Computed values

Q: What does r2SCAN+rVV10 give for the reaction Zr-O + H2 → Zr-H + H-O of one molecule with one Zr-O bond in Zr$_{2}$Al$_{2}$O$_{7}$ (amorphous) (at one 2 Å bond picked for a low product, with the attacked Zr bonded to 6 O, and the leaving O to 3 Zr at angles of 103° and 126° to the bond, at the transition state) (remark: a learned potential made the glass; other bonds change too; the attacked bond doesn't fully break)?
A: The q$_{Bader}$(attacked Zr) is 2.59 e, the QTAIM charge of the leaving O atom is -1.28 e, the Bader charge q of the attacking H from the incoming molecule is -0.46 e and the Bader effective charge of the H atom that undergoes transfer is 0.42 e.

Task: estimate the r2SCAN+rVV10 result for the reaction Zr-O + NH3 → Zr-NH2 + H-O of one molecule with one Zr-O bond in ZrSiO$_{4}$ (amorphous) (at one 2.19 Å bond picked as typical, with the attacked Zr bonded to 7 O, and the leaving O to 1 Si and 2 Zr at angles of 102° and 105° to the bond, before the molecule comes) (remark: a learned potential made the glass).
Answer: q$_{Bader}$(attacked Zr) 2.66 e and QTAIM charge of the leaving O atom -1.50 e